DFT results

formula  symmetry  theory  result
La6SiTe7  No. 146  r²SCAN+rVV10  theoretical least direct gap 0.70 eV
Sr2CaTeO6  P21/c  HSE06  theoretical least direct gap 5.57 eV; density 5.24 g/cm³; energy above competing phases -32 meV/atom